DFT results

Compound & Functional & Remark & Phonon contribution to the thermal conductivity at 300 K [W/m-K] \\
\hline
amorphous Fe–Mo–B (74 at.% Fe, 10 at.% Mo and 16 at.% B) & r²SCAN & a learned potential made the glass; this method failed its lab check & 0.88 \\
amorphous Ni–Ta–Al–P (80 at.% Ni, 9 at.% Ta, 5 at.% Al and 6 at.% P) & r²SCAN & a learned potential made the glass; some cells are partly ordered; this method failed its lab check & 0.78 \\
amorphous Hf80Fe20 & r²SCAN & a learned potential made the glass; this method failed its lab check & 0.45 \\
amorphous Co–W–B (70 at.% Co, 14 at.% W and 16 at.% B) & r²SCAN & a learned potential made the glass; this method failed its lab check & 0.72 \\
amorphous Fe85B15 & r²SCAN & a learned potential made the glass; this method failed its lab check & 0.94 \\
amorphous Ni–Fe–Hf (49 at.% Ni, 40 at.% Fe and 11 at.% Hf) & r²SCAN & a learned potential made the glass; this method failed its lab check & 0.75 \\
amorphous Fe62Zr20P18 & r²SCAN & a learned potential made the glass; this method failed its lab check & 0.67 \\
amorphous Co–Ta–Zr (91 at.% Co, 5 at.% Ta and 4 at.% Zr) & r²SCAN & a learned potential made the glass; some cells are partly ordered; this method failed its lab check & 0.91 \\
amorphous Fe74Zr13Si7Co6 & r²SCAN & a learned potential made the glass; some cells are partly ordered; this method failed its lab check & 0.80 \\
amorphous Fe–Si–P (59 at.% Fe, 18 at.% Si and 23 at.% P) & r²SCAN & a learned potential made the glass; this method failed its lab check & 0.78 \\
amorphous Fe–Co–B (72 at.% Fe, 8 at.% Co and 20 at.% B) & r²SCAN & a learned potential made the glass; this method failed its lab check & 0.95 \\
amorphous Fe65B25Si10 & r²SCAN & a learned potential made the glass; this method failed its lab check & 0.85 \\
amorphous Co–Hf–Ta (81 at.% Co, 10 at.% Hf and 9 at.% Ta) & r²SCAN & a learned potential made the glass; some cells are partly ordered; this method failed its lab check & 0.62 \\
amorphous Co–B–P (64 at.% Co, 27 at.% B and 9 at.% P) & r²SCAN & a learned potential made the glass; this method failed its lab check & 0.85 \\
amorphous Co–Fe–B (59 at.% Co, 15 at.% Fe and 26 at.% B) & r²SCAN & a learned potential made the glass; this method failed its lab check & 0.89 \\
amorphous Fe–Al–Si–B (60 at.% Fe, 19 at.% Al, 7 at.% Si and 14 at.% B) & r²SCAN & a learned potential made the glass; this method failed its lab check & 0.87 \\